At the PBE0-D3(BJ)/SMD//B3LYP-D4 level, neutral Y–O bond hydrolysis in Y(OH)2(H2O)–OY(OH)2(H2O) (Y2O3 cluster model) in water (hydrolysis in pure water, 3 additional explicit water molecules) (remark: this method missed its lab check; in ωB97M-V/SMD it lies below a neighboring minimum, so is no barrier from that side; includes the metal's uptake of water; the metal may hold too few waters; forms with a further bridge, which can be much lower, were left out) shows a Gibbs energy of activation Δ‡G from separated reactants (yttrium–oxygen bond cleavage, T = 25 °C) of -10.9 kJ/mol.